{"formula": "trigonal NaLi2LaBi2", "sg": "P-3m1, trigonal", "xc": "optB88-vdW", "cell volume per atom [Å3/atom]": 26.1}
{"formula": "tetragonal GdAgSe2", "sg": "I41md, tetragonal", "case": "at 3 GPa", "xc": "MACE-MPA-0 (machine-learned potential)", "cell volume per atom [Å3/atom]": 23.8}